DFT results

With GGA-PBEsol, we obtain for the band of the C-H stretch of CH2 bonded to Al and C (the lower in wavenumber of 2 such; one mode per cell) at the reacting site after the step O-H* + AlEt3 → O-AlEt2* + C2H6 on hydroxylated monoclinic HfO2(-111), with 2.3 terminal OH and 2.3 bridging OH per nm² (1.3 nm² cell) (remark: not checked against measurements; the product may have lower forms; rough, from few k-points) an infrared intensity (per cell, summed over both in-plane directions) of 97 km/mol.